At the PBE level, the (010) surface of ScMnAu4 (C2/m) (7.2 Å film) shows a surface energy of 1.3 J m-2.
According to PBEsol, the (111) surface of MgZr3 (Pm-3m) (7.7 Å film) has a density of states N(E) averaged over approximately E_F ± 0.2 eV of 1.643 states/eV per atom.
At the r2SCAN0+D4 level, a neutral Te-on-Zn antisite defect (Te_Zn) in ordered Hg0.75Zn0.25Se0.5Te0.5 (P1) (32-atom simulation cell) shows a calculated largest E_g near the Fermi energy of 1.447 eV and a calculated highest occupied to lowest unoccupied eigenvalue gap of 1.447 eV.
At the r2SCAN level, scandium fluoride (Pm-3m) shows a lattice parameter a of 4.042 angstrom. As measured, it has a = 4.01 Å (cubic, A-site-vacant perovskite).
According to PBE, a Te substitutional on Sb (Te_Sb) in zincblende aluminum antimonide (12.5% Te doping) has a lattice parameter a of 6.256 angstrom, an avg. dopant–NN distance (4 neighbors) of 2.799 angstrom and a lattice volume change on a per-atom basis of 1.163 %.
At the rev-vdW-DF2 level, a sheet of In2ClBr (Amm2) (2 layers) (remark: doubtful) shows an ionization energy of 4.6 eV.
At the MACE-MPA-0 (machine-learned potential) level, the (11-20) surface of PdNiSi4 (R-3m) (7.9 Å film) shows a surface energy of 1.1 J m-2.
According to revPBE, the HfWN2 (11-20) surface (P-6m2) (film thickness 8.8 Å) (remark: doubtful: it includes the strain energy of another functional's geometry) has a surface energy of 2.3 J m-2.
According to PBEsol, a Sb substitutional on Si (Sb_Si) (next to 2 Co and 2 Ni) in CoNi2Si6 (Immm) (1 of 24 replaced) has a density of states N(E) averaged over approximately E_F ± 0.4 eV of 0.203 states/eV per atom.
According to PBE, a neutral native Si interstitial (Si_i) in CoNiSi4 (P4/mmm) (24-atom simulation cell) has a density of states N(E) averaged over approximately E_F ± 0.4 eV of 0.269 states/eV per atom.
According to PBE+D3(BJ), a 2D sheet of InSb3Se3Te3 (Cm) (2-layer stack) (remark: doubtful) has an electron affinity (EA) of 5.0 eV.
At the PBEsol level, the ordered Cd0.5Hg0.5BeS2 (11-20) surface (P3m1) (film thickness 9.3 Å) shows an ionization energy of 5.6 eV.
According to PBEsol, the (11-20) surface of GeSi3 (R3m) (3.9 Å film, hydrogen-capped) has an electron affinity (EA) of 3.0 eV.
At the PBE+D3(BJ) level, a 2D sheet of ordered TiSnS3.5Se0.5 (Cm) (1 ML) shows a heat of formation of -0.8 eV/atom.
At the PBE level, a P substitutional on Si (P_Si) in Ge5Si (Cm) (in-plane biaxial strain of +1.5%, (11-20) orientation (pseudocubic {110}), 1-in-4 substitution) shows a lattice parameter a of 7.104 angstrom, a cell length b of 4.036 angstrom, a lattice parameter c of 10.03 angstrom, an avg. dopant–NN distance (4 neighbors) of 2.496 angstrom and a lattice volume change on a per-atom basis of 0.479 %.
According to MACE-MPA-0+D3(BJ) (machine-learned potential), a neutral Hf-on-Zr antisite defect (Hf_Zr) (site 1 of 2) in ordered Hf0.25Zr0.75O2 (Pmm2) (24-atom simulation cell, with respect to the elemental phases) has a formation energy E_f of -0.6 eV.